Simulation summary

clean InN(0001)-2×2 with In adatoms, reaction NH2N(CH3)2(g) → NH2* + N(CH3)2* (dissociative adsorption; NH2 goes to the In rest atom and N(CH3)2 to the In adatom) at an adatom and the nearest rest atom (bare In and bare In), 1.30 nm² cell; HSE06-D3(BJ)//r2SCAN+rVV10 (remark: r2SCAN+rVV10 missed its lab check on barriers; its electronic state is in doubt); transition state energy with respect to the isolated reactants: -0.50 eV; reverse activation barrier E$_{a}$(rev): 2.26 eV
sinoite (disilicon dinitride oxide), Al–P defect pair ($\mathrm{Al_{Si}}$–$\mathrm{P_{Si}}$), charge -1, spin 1/2, about C1 symmetry; DD-PBE0 on HSE06 geometries (remark: this charge is never the stable one); total aluminum spin population: 0.00 electrons; total nitrogen spin population: 0.30 electrons; total oxygen spin population: 0.21 electrons; total phosphorus spin population: 0.45 electrons; total silicon spin population: 0.05 electrons
aqueous Sn(OH)$_{2}$F-OSn(OH)$_{3}$ + HCl reaction (Sn–O cleavage, SnO$_{2}$ cluster model), 3 further explicit waters, etchant at 1 mol/L, its parts already together, a path on which the metal first binds the new group; ωB97M-V/SMD//B3LYP-D4 (remark: this method missed its lab check; the metal has fewer neighbors than in many solids, so may react far more easily than its film; the metal may hold too few waters; ωB97M-V's barriers on metals are below measured ones; forms with a further bridge, which can be much lower, were left out); free energy of activation ΔG$_{act}$ (25 °C, max. rise from reactants or any prior minimum): 49.8 kJ/mol; decadic logarithm of the Eyring–Polanyi rate per bond in s⁻¹ at 25 °C with the pre-formed etchant complex at 1 mol dm⁻³: 4.1
reaction MoCp(CO)2(NO)(g) + 29/10 CH3OH(g) → Mo(s) + 4/5 CpH(g) + 59/10 HCHO(g) + 1/2 N2(g); rev-vdW-DF2 (remark: this method missed its lab check, putting depositions too far uphill); reaction energy (electronic): 4.25 eV; Gibbs free energy change at 200 °C for gaseous reactants and products each at 1 bar: 1.42 eV; Gibbs free energy change at 300 °C for gaseous reactants and products each at 1 bar: 0.93 eV; Gibbs free energy change at 400 °C for gaseous reactants and products each at 1 bar: 0.46 eV
one S atom on free-standing monolayer 1H-MoS2 with two S vacancies, one in each face and as close as they can be, at the transition state for passing through; r2SCAN+rVV10 (remark: bonds of the sheet break open; changing places with one of the sheet's atoms may be far easier); maximum guest harmonic frequency in the rigid-sheet approximation: 498 cm^-1; guest harmonic frequency ω (mode 2 in descending order, sheet held rigid): 497 cm^-1; harmonic vibrational frequency of the guest, 3rd highest, sheet atoms fixed, negative = imaginary: -184 cm^-1
a-MgSiO$_{3}$, reaction Si-O + HCl → Si-Cl + H-O of one molecule with one Si-O bond, at one 1.62 Å bond picked for a low product, with the attacked Si bonded to 4 O, and the leaving O to 1 Si and 2 Mg at angles of 93° and 145° to the bond; rev-vdW-DF2 on r2SCAN+rVV10 geometries (remark: the same calculation in r2SCAN+rVV10 missed its lab check on reaction energies; a learned potential made the glass; other bonds change too; the search is unsure in glasses with a metal; the molecule splits at another bond first); reaction energy relative to the gas-phase molecule and the pristine glass (negative = exothermic): 0.46 eV
Pd_3 on O-terminated TiN(111), O filling every site of the next N layer, lowest form found, unreacted with the surface; GGA-PBEsol (remark: the same calculation in r2SCAN+rVV10 missed its lab check; an idealized termination); E$_{b}$ = [n E$_{adatom}$/slab − E$_{cluster}$/slab − (n − 1) E$_{slab}$]/n: 0.34 eV; energy cost of splitting off one atom as an isolated adatom: 0.74 eV; ΔE per atom relative to bulk metal: 2.33 eV; energy released per atom on forming the adsorbed cluster from free gas-phase atoms (positive if exothermic): 2.11 eV
GaN(10$\bar{1}$0) with one OH on each top Ga and one H on each top N, after adsorption of 2.0 HF per nm², 0.99 nm² cell; r2SCAN+rVV10 (remark: a rebuilt layer, which a real surface needn't reach); vacuum-referenced VBM of the slab's upper half: -6.14 eV; E$_{LUMO}$ − E$_{vac}$ for the upper half of the slab: -3.27 eV
the reaction Rh(MeCp)(chd)* → Rh(cyclo[C(CH2)CHCHCHCH])(chd)* + H* on Rh(211) precovered with 7.9 O per nm², 1.78 nm² cell, chd: 1,3-cyclohexadiene; rev-vdW-DF2 (remark: the layer rearranges into a higher form than its reference, and a lower one may exist); stretched C-H bond length in the TS geometry (bond breaking): 1.77 Å; magnitude of the imaginary vibrational wavenumber at the saddle point, slab kept rigid: 389 cm^-1; Bader charge on the adsorbate in the transition state (net): 0.32 e; ZPE correction to the forward barrier: -0.08 eV
reaction SiF* + H* → HF* + Si* on Ir(100); harmonic transition-state theory on optB88-vdW//rev-vdW-DF2 (remark: the same calculation in rev-vdW-DF2 missed its lab check on barriers); log10 of the forward rate coefficient in s⁻¹ per surface site at 200 °C, for unit coverages of the reactants: -11.3; log10 of the forward rate coefficient in s⁻¹ per surface site at 300 °C, for unit coverages of the reactants: -7.0; log10 of the forward rate coefficient in s⁻¹ per surface site at 400 °C, for unit coverages of the reactants: -4.0; log10(k$_{rev}$/s⁻¹) at 300 °C, per site at unit coverages: 9.6
amorphous indium gallium zinc oxide with an atomic ratio of In:Ga:Zn = 1:3:6, O atom (bonded to 1 In, 1 Ga and 1 Zn; 3.14 Å from the defect) at an O vacancy with one H 2.4 Å away (charge -1; as H on metal; the missing O was bonded to 2 In, 1 Ga and 1 Zn; the metals nearest to the vacant site are In at 1.7 Å, Ga at 1.9 Å, Zn at 2.3 Å, In at 2.6 Å and Zn at 3.4 Å); r²SCAN (remark: such values missed their lab check; a learned potential made the glass; it may ionize in a larger cell; metals trap two of the electrons, and in HSE06 such forms are almost never as stable as charge +1); NQCC C_Q for ¹⁷O: 6.13 MHz; EFG tensor asymmetry: 0.51
an N vacancy near the interface of Si3N4 on GaN(1-100), 1.3 Å into the amorphous Si3N4 from interface 2, at a site bonded to 3 Si; TASK (remark: one site in one model; the defect moves or rebonds away from this site; not converged with the cell's size; the same calculation in HSE06 missed its lab check); ε(+3/+1) − E$_{VBM}$, GaN: 1.56 eV
cobalt [No. 225], adsorbed O* on the (111) facet, unreconstructed, with the B step (close-packed, with a triangular microfacet), on the vicinal (332) surface with terraces 11.3 Å wide, one O per 7.3 Å of step, with O at the step, in an fcc hollow, bonded to 2 Co of the step's edge and 1 Co of the terrace; GGA-PBEsol (remark: not checked against measurements); energy relative to the most stable terrace site: -0.23 eV
HfZrO4 [Pc], C on O's site next to Y on Zr's site, polar orthorhombic phase, Hf and Zr in alternate (001) planes, charge 0, spin 1/2, on the O site with 2 Hf and 1 Zr at a mean 2.11 Å, about C1 symmetry, nucleus: Y with 7 O at 2.16 to 2.99 Å and 1 C at 2.52 Å, part of the defect, 2.52 Å from the atom with the most spin; r2SCAN on HSE06 geometries (remark: this charge is never the stable one; the isotropic part lacks core polarization); isotropic hyperfine constant a of yttrium-89: -38.7 MHz; ⁸⁹Y uniaxial hyperfine constant (A∥ − a$_{iso}$)/2: -4.63 MHz
cluster of 4 Ni atoms on Si(111) with each top Si atom bonded to one CH$_{3}$, unreacted with the surface; GGA-PBEsol (remark: the same calculation in r2SCAN+rVV10 missed its lab check; an atom lies within the surface; the lowest form lies wholly beneath the top layer; the flat form isn't level); heaped or upright minus flat-lying energy difference: 0.21 eV
Si dangling bond with two C back-bonds and one N back-bond near the nitridated SiO$_{2}$/4H-SiC(11$\bar{2}$0) interface, 0.6 Å into the 4H-SiC from interface 1, total charge 0, reaction: Si-H + NH3 → Si-NH2 + H2; RPBE (remark: one path at one site in one model; the bonds that change differ from those named; not checked against measurements); E(TS) w.r.t. isolated passivated site (q = 0) + gas-phase NH$_{3}$: 2.35 eV
interstitial B at the coincidence interface of Si-terminated CoSi2(111) with N-terminated wurtzite AlN(000-1), most stable site, one solute atom per 1.10 nm², matched at 9:13 surface cells, rotated by 13.9°, AlN strained by 0.7% and 0.7%; r²SCAN (remark: an idealized interface, with no sites tried inside the AlN); distance between the boron solute and its closest nitrogen neighbor: 1.60 Å; distance between the boron solute and its closest cobalt neighbor: 2.03 Å; distance between the boron solute and its closest silicon neighbor: 2.05 Å; Bader partial charge of the B impurity atom: -0.21 e; V$_{Voronoi}$ of the B solute: 9.6 Å^3
M-phase (P21/c) Hf$_{0.5}$Zr$_{0.5}$O$_{2}$ (001) film with 6 layers of metal ions and vacuum on both sides, Hf and Zr in alternate planes, 2×1 cell, bare, doped with 1 Ce for Hf per 53 Å² cell, dopants in the middle layers; PBEsol on r2SCAN+rVV10 geometries (remark: not checked against measurements; its sign can depend on which middle layer the dopants took); doping-induced shift in the vacuum-level offset (high-E$_{vac}$ side minus low-E$_{vac}$ side, as assigned before doping): 0.01 eV
baddeleyite-type hafnium dioxide, Mg–Ta defect pair ($\mathrm{Mg_{Hf}}$–$\mathrm{Ta_{Hf}}$), charge 0, spin 1/2, about C1 symmetry, nucleus: Ta with 7 O at 1.88 to 2.27 Å, part of the defect, 3.72 Å from the atom with the most spin; HSE (remark: transition-metal guests' couplings missed their lab check; this charge is never the stable one; the PAW potential made test molecules' isotropic parts too large; the isotropic part lacks core polarization; in a test radical the isotropic part was over 25% off the all-electron value); ¹⁸¹Ta isotropic hyperfine constant a: -1.12 MHz
O_i near the a-HfO$_{2}$/a-In$_{2}$O$_{3}$ interface, 5.0 Å into the amorphous In2O3 from interface 2, bonded to 2 In + 1 O at charge +2, bonded to 3 In at charge -2; TASK (remark: one site in one model; the glass itself may hold the carrier; includes a wider rearrangement of the stack; the defect moves or rebonds away from this site; not converged with the cell's size; its depth differs with its charge; the same calculation in HSE06 missed its lab check); E(+2/0) − E$_{V}$, with E$_{V}$ of amorphous In$_{2}$O$_{3}$: 0.63 eV
amorphous indium gallium zinc oxide with an atomic ratio of In:Ga:Zn = 4:1:1, O atom (bonded to 2 In and 1 Ga; 3.20 Å from the defect) at an O vacancy with one H 3.5 Å away (charge -1; as H on metal; the missing O was bonded to 2 In and 1 Ga; the metals nearest to the vacant site are In at 1.7 Å, In at 1.8 Å, In at 2.1 Å, In at 3.0 Å and In at 3.6 Å); r²SCAN (remark: such values missed their lab check; a learned potential made the glass; it may ionize in a larger cell; metals trap two of the electrons, and in HSE06 such forms are almost never as stable as charge +1); NQCC C_Q for ¹⁷O: 4.63 MHz; EFG tensor asymmetry: 0.73
scission of surface-bound Ni(C$_{2}$H$_{4}$)Cl into surface-bound NiCl and C$_{2}$H$_{4}$ on Ni(111); harmonic transition-state theory on rev-vdW-DF2 (remark: this method missed its lab check on barriers); log10 of the forward rate coefficient in s⁻¹ at 200 °C: 7.5; log10 of the forward rate coefficient in s⁻¹ at 300 °C: 8.3; log10 of the forward rate coefficient in s⁻¹ at 400 °C: 8.8; log10(k$_{rev}$/s⁻¹) at 300 °C, per site at unit coverages: 11.4
CH$_{3}$CH(CH$_{3}$)NCHCHNC(CH$_{3}$)CH$_{3}$* dissociation to CH$_{3}$C(CH$_{3}$)NCHCH* + CH$_{3}$CH(CH$_{3}$)N* on Ni$_{2}$Al$_{3}$(10$\bar{1}$1)-Al; optB88-vdW//rev-vdW-DF2 (remark: the same calculation in rev-vdW-DF2 missed its lab check); activation energy from the adsorbed reactant: 1.10 eV
P6₃mc phase of ZnO with 1.39% of its zinc atoms replaced by titanium (5.9×10²⁰ cm⁻³), periodic array of neutral dopants, at the undoped r2SCAN lattice, no spin-orbit coupling; LAK on r2SCAN geometries (remark: the same calculation in HSE06 missed its lab check); calculated shift in band-gap energy when the undoped host is given as many electrons, balanced by a uniform positive background charge: -0.009 eV; absorption-edge blueshift for the pristine host with as many added electrons and a uniform compensating background: 1.314 eV; optical effective mass of the undoped host with the same number of electrons added in a jellium background: 0.469 m_e; unscreened free-carrier plasma energy of the undoped crystal with as many electrons and a uniform neutralising background: 1.86 eV
β-gallia [No. 12], S–vacancy defect pair ($\mathrm{S_{O}}$–$\mathrm{v_{Ga}}$), on the Ga site with 4 O neighbours at a mean 1.84 Å and the O site with 3 Ga neighbours at a mean 1.91 Å, net spin 0 μB at charge -1 and 1 μB at charge -2, in a metastable form at charge -1; HSE (remark: the same atoms are lower as another defect; one charge is never the lowest (negative U)); ΔQ in the one-dimensional configuration coordinate diagram (-1/-2): 4.98 amu^½ Å; largest single-atom relaxation between charge states -1 and -2: 0.77 Å
diamond (carbon), B–Mg defect pair ($\mathrm{B_{C}}$–$\mathrm{Mg_{C}}$), charge 0, Cs but nearly C3v symmetry, local vibrational mode: the highest of 2, mainly a stretch of C-B; r²SCAN; isotopic shift Δν in the harmonic approximation (¹⁰B relative to ¹¹B at the B atom of the defect): 23.8 cm^-1; harmonic wavenumber shift on replacing ¹²C with ¹³C at a neighboring site 1.51 Å from the defect B atom: -14.7 cm^-1
otherwise H-covered GaN(0001), reaction NH3(g) + CH3* → NH2* + CH4(g) (exchange with a surface group; the molecule's H atom bonds to the surface group's C atom, and the rest of the molecule stays on the surface) at a surface Al atom next to Ga, H on three top atoms in four, a neighbouring Ga bears H, 1.05 nm² cell; RPBE//r2SCAN+rVV10 (remark: not checked against measurements); transition-state energy relative to the adsorbed state: 1.23 eV; transition state energy with respect to the isolated reactants: 0.06 eV; reverse barrier height with respect to the products in their adsorbed state: 0.83 eV
reaction Al(C2H5)(MeCp)* → Al(MeCp)* + C2H5* on Al-terminated D023-ZrAl3(110); optB88-vdW//rev-vdW-DF2 (remark: the same calculation in rev-vdW-DF2 missed its lab check); activation energy from the adsorbed reactant: 0.13 eV
reaction Si2Cl6* → 2 SiCl3* on Si-terminated C54-TiSi2(111) precovered with 8.8 Si per nm², 1.36 nm² cell; harmonic transition-state theory on RPBE//rev-vdW-DF2 (remark: DFT didn't follow the whole path; the reactant is unbound in this method, so this means little); log10 of the forward rate coefficient in s⁻¹ at 200 °C: -3.8; log10 of the forward rate coefficient in s⁻¹ at 300 °C: -0.9; log10 of the forward rate coefficient in s⁻¹ at 400 °C: 1.2
wurtzite AlN [P63mc], Sc on Al's site next to interstitial N, charge +2, spin 1/2, about Cs symmetry, nucleus: Al with 4 N at 1.83 to 1.93 Å, 1.93 Å from the atom with the most spin, mean of 2 alike; HSE (remark: the isotropic part lacks core polarization); ²⁷Al isotropic hyperfine coupling constant: 26.2 MHz; ²⁷Al dipolar hyperfine coupling b (A$_{∥}$ = a$_{iso}$ + 2b): 7.81 MHz
Zr segregant at the Al-terminated Cu(111)/α-Al$_{2}$O$_{3}$(0001) coincidence interface, most stable interstitial site, one solute atom per 0.72 nm², matched at 13:4 surface cells, rotated by 13.9°, Al2O3 strained by -4.2% and -4.2%; r²SCAN (remark: not checked against measurements; an idealized interface, with no sites tried inside the Al2O3; the cell's two interfaces act on each other across the thin layer); segregation energy relative to a substitutional site in bulk Cu (negative = favorable segregation): -1.36 eV
adsorbed HBr on bare Ag(111), coverage 0.87 per nm², intact; r2SCAN+rVV10; deformation energy of the surface: 0.00 eV; adsorbate distortion energy: 0.02 eV; adsorbate-surface interaction energy E$_{int}$ at the adsorbed geometry: -0.32 eV; E$_{ads}$,nl (nonlocal dispersion part of the adsorption energy): -0.17 eV; zero-point vibrational energy difference upon adsorption: -0.01 eV; highest normal-mode wavenumber of the adsorbate in the harmonic approximation: 2143 cm^-1